Within r2SCAN meta-GGA, CdP4O11 (space group P-1) is found to have a number of electrons in occupied 4d states per Cd atom of 10, a Cd 4d-band center vs. VBM (occupied states) of -5.21 eV, a number of electrons in occupied 3p states per P atom of 1.1, a P 3p-band center vs. VBM (occupied states) of -6.05 eV, a number of electrons in occupied 2p states per O atom of 4.9 and an O 2p-band center vs. VBM (occupied states) of -3.20 eV.
Within r2SCAN+rVV10, PtHI (space group Ama2, no. 40) is found to have a number of electrons in occupied 5d states per Pt atom of 8.9, a Pt 5d-band center vs. VBM (occupied states) of -2.48 eV, a number of electrons in occupied 1s states per H atom of 1.0, a H 1s-band center vs. VBM (occupied states) of -6.15 eV, a number of electrons in occupied 5p states per I atom of 5.1 and an I 5p-band center vs. VBM (occupied states) of -2.71 eV.
CaLa<sub>4</sub>As<sub>5</sub> (space group Immm, no. 71) was studied in r2SCAN+rVV10, where its number of electrons in occupied 5d states per La atom equals 1.9, its number of electrons in occupied 4f states per La atom equals 0.2, its centroid of the occupied La 4f PDOS (E<sub>F</sub> = 0) equals -0.74 eV, its number of electrons in occupied 4s states per As atom equals 1.6, its centroid of the occupied As 4s PDOS (E<sub>F</sub> = 0) equals -9.14 eV and its number of electrons in occupied 4p states per As atom equals 4.0.
BaZn3In2O7 (space group P63mc) was studied in r2SCAN meta-GGA, where its number of electrons in occupied 5p states per Ba atom equals 5.9, its Ba 5p-band center vs. VBM (occupied states) equals -11.60 eV, its number of electrons in occupied 3d states per Zn atom equals 9.9, its Zn 3d-band center vs. VBM (occupied states) equals -4.45 eV, its number of electrons in occupied 5s states per In atom equals 0.5 and its In 5s-band center vs. VBM (occupied states) equals -5.06 eV.
FeSn<sub>3</sub> (space group I4<sub>1</sub>/acd, no. 142) was studied in r2SCAN meta-GGA, where its number of electrons in occupied 3d states per Fe atom equals 6.8, its centroid of the occupied Fe 3d PDOS (E<sub>F</sub> = 0) equals -2.53 eV, its number of electrons in occupied 5s states per Sn atom equals 1.5, its centroid of the occupied Sn 5s PDOS (E<sub>F</sub> = 0) equals -7.28 eV, its number of electrons in occupied 5p states per Sn atom equals 2.6 and its centroid of the occupied Sn 5p PDOS (E<sub>F</sub> = 0) equals -3.42 eV.
MgRhIn<sub>4</sub> (space group Pmma, no. 51) was studied in r2SCAN meta-GGA, where its number of electrons in occupied 4d states per Rh atom equals 8.5, its centroid of the occupied Rh 4d PDOS (E<sub>F</sub> = 0) equals -2.63 eV, its number of electrons in occupied 5s states per In atom equals 1.1, its centroid of the occupied In 5s PDOS (E<sub>F</sub> = 0) equals -5.72 eV, its number of electrons in occupied 5p states per In atom equals 2.2 and its centroid of the occupied In 5p PDOS (E<sub>F</sub> = 0) equals -3.37 eV.
Within r2SCAN meta-GGA, Zr<sub>2</sub>Rh<sub>5</sub>Sb (space group Pbam, no. 55) is found to have a number of electrons in occupied 4d states per Zr atom of 2.8, a centroid of the occupied Zr 4d PDOS (E<sub>F</sub> = 0) of -3.37 eV, a number of electrons in occupied 4d states per Rh atom of 8.4, a centroid of the occupied Rh 4d PDOS (E<sub>F</sub> = 0) of -2.88 eV, a number of electrons in occupied 5s states per Sb atom of 1.4 and a centroid of the occupied Sb 5s PDOS (E<sub>F</sub> = 0) of -11.20 eV.
Within r2SCAN meta-GGA, Ag<sub>3</sub>Ga<sub>8</sub> (space group Pm-3m, no. 221) is found to have a number of electrons in occupied 4d states per Ag atom of 9.6, a centroid of the occupied Ag 4d PDOS (E<sub>F</sub> = 0) of -5.77 eV, a number of electrons in occupied 4s states per Ga atom of 1.2, a centroid of the occupied Ga 4s PDOS (E<sub>F</sub> = 0) of -6.21 eV, a number of electrons in occupied 4p states per Ga atom of 2.0 and a centroid of the occupied Ga 4p PDOS (E<sub>F</sub> = 0) of -3.55 eV.
Within r2SCAN meta-GGA, Zr<sub>6</sub>CN (space group P-31c, no. 163) is found to have a number of electrons in occupied 4d states per Zr atom of 2.9, a centroid of the occupied Zr 4d PDOS (E<sub>F</sub> = 0) of -1.53 eV, a number of electrons in occupied 2p states per C atom of 3.3, a centroid of the occupied C 2p PDOS (E<sub>F</sub> = 0) of -2.91 eV, a number of electrons in occupied 2p states per N atom of 4.1 and a centroid of the occupied N 2p PDOS (E<sub>F</sub> = 0) of -4.57 eV.
Within r2SCAN meta-GGA, SrY4Mg5 (space group P4/mmm) is found to have a number of electrons in occupied 4d states per Y atom of 2.5 and a centroid of the occupied Y 4d PDOS (E<sub>F</sub> = 0) of -1.06 eV.
TiFeCo2Ir2Al2 (space group P-4m2) was studied in r2SCAN meta-GGA, where its number of electrons in occupied 5d states per Ir atom equals 8.1, its centroid of the occupied Ir 5d PDOS (E<sub>F</sub> = 0) equals -3.78 eV, its number of electrons in occupied 3p states per Al atom equals 2.6 and its centroid of the occupied Al 3p PDOS (E<sub>F</sub> = 0) equals -4.23 eV.
PdPt<sub>2</sub>B<sub>2</sub> (space group Cc, no. 9) was studied in r2SCAN meta-GGA, where its number of electrons in occupied 4d states per Pd atom equals 9.1, its centroid of the occupied Pd 4d PDOS (E<sub>F</sub> = 0) equals -4.21 eV, its number of electrons in occupied 5d states per Pt atom equals 8.8, its centroid of the occupied Pt 5d PDOS (E<sub>F</sub> = 0) equals -4.76 eV, its number of electrons in occupied 2p states per B atom equals 2.4 and its centroid of the occupied B 2p PDOS (E<sub>F</sub> = 0) equals -5.67 eV.
LaCdNpO<sub>6</sub> (space group P-31c, no. 163) was studied in r2SCAN meta-GGA, where its number of electrons in occupied 5d states per La atom equals 1.0, its La 5d-band center vs. VBM (occupied states) equals -2.43 eV, its number of electrons in occupied 4f states per La atom equals 0.2, its La 4f-band center vs. VBM (occupied states) equals -1.45 eV, its number of electrons in occupied 4d states per Cd atom equals 9.9 and its Cd 4d-band center vs. VBM (occupied states) equals -6.36 eV.
VW<sub>2</sub>MnB<sub>4</sub> (space group Pmm2, no. 25) was studied in r2SCAN meta-GGA, where its number of electrons in occupied 3d states per V atom equals 3.9, its centroid of the occupied V 3d PDOS (E<sub>F</sub> = 0) equals -2.81 eV, its number of electrons in occupied 5d states per W atom equals 5.0, its centroid of the occupied W 5d PDOS (E<sub>F</sub> = 0) equals -4.06 eV, its number of electrons in occupied 3d states per Mn atom equals 5.7 and its centroid of the occupied Mn 3d PDOS (E<sub>F</sub> = 0) equals -2.94 eV.
Within r2SCAN+U, Nd<sub>4</sub>Ni<sub>3</sub>O<sub>8</sub> (space group I4/mmm, no. 139) is found to have a number of electrons in occupied 5d states per Nd atom of 1.3, a Nd 5d-band center vs. VBM (occupied states) of -3.78 eV, a number of electrons in occupied 3d states per Ni atom of 8.5, a Ni 3d-band center vs. VBM (occupied states) of -2.57 eV, a number of electrons in occupied 2p states per O atom of 5.0 and an O 2p-band center vs. VBM (occupied states) of -3.44 eV.
Ti<sub>3</sub>Pd<sub>4</sub>Sb<sub>4</sub> (space group I-42m, no. 121) was studied in r2SCAN meta-GGA, where its number of electrons in occupied 5p states per Sb atom equals 3.7 and its Sb 5p-band center vs. VBM (occupied states) equals -2.98 eV.